DFT results

[LDA] H2MoO3Cl2 (#31), substitutional niobium on the molybdenum site, 1 in 4 (remark: doubtful: it includes the strain energy of another functional's geometry): ΔE_sub = -0.14 eV
[PBEsol] CrPt2Pd (P4/mmm), Ni substituting for Cr, 1 in 8 (remark: doubtful): ΔE_sub = 0.61 eV
[LDA] InGaAlN3 (Cc), Zn substituting for In, 1 in 6 (remark: doubtful: it includes the strain energy of another functional's geometry): ΔE_sub = 1.50 eV
[HSE06] Th5Pb3 (#193), substitutional germanium on the lead site, 1 in 12: ΔE_sub = -0.48 eV
[PBEsol] tantalum tetratelluride (TaTe4) (#15), substitutional arsenic on the tantalum site, 1 in 6: ΔE_sub = 2.19 eV
[WC] Nb2W2Ge3Si5 (#25), substitutional bismuth on the germanium site (site 2 of 3), 1 in 6 (remark: doubtful: it includes the strain energy of another functional's geometry): ΔE_sub = 2.37 eV
[PET-OMat-S (machine-learned potential)] NdCoSi3 (#107), substitutional gadolinium on the neodymium site, 1 in 5: ΔE_sub = -0.07 eV
[r2SCAN] Ge7S2Se3Te2 (#8), substitutional bismuth on the tellurium site (site 2 of 2), 1 in 6: ΔE_sub = 0.86 eV
[r2SCAN] Ti2CoAl (#8), substitutional vanadium on the titanium site (3-fold site), 1 in 18 (remark: doubtful: it includes the strain energy of another functional's geometry): ΔE_sub = 0.19 eV
[r2SCAN] TiTa2Nb5C4 (#156), substitutional tungsten on the titanium site, 1 in 4: ΔE_sub = 0.35 eV
[r²SCAN+rVV10] Ti2VMoC4 (#160), substitutional tungsten on the vanadium site, 1 in 4: ΔE_sub = 0.91 eV
[r²SCAN-L] layered lithium niobite, substitutional calcium on the niobium site, 1 in 8 (remark: doubtful: it includes the strain energy of another functional's geometry): ΔE_sub = 1.98 eV
[HSE06] LaNiGa3 (#107), substitutional barium on the lanthanum site, 1 in 5: ΔE_sub = 1.73 eV
[r²SCAN+D3(BJ)] K2SrBe2F8 (#166), substitutional magnesium on the beryllium site, 1 in 8: ΔE_sub = 0.62 eV
[rVV10] Sb2AsS2 (#12), substitutional silver on the antimony site (3-fold site), 1 in 12: ΔE_sub = 1.50 eV
[HSE06] KLi2AcBi2 (P-3m1), Pd substituting for Li, 1 in 8 (remark: doubtful: it includes the strain energy of another functional's geometry): ΔE_sub = 0.58 eV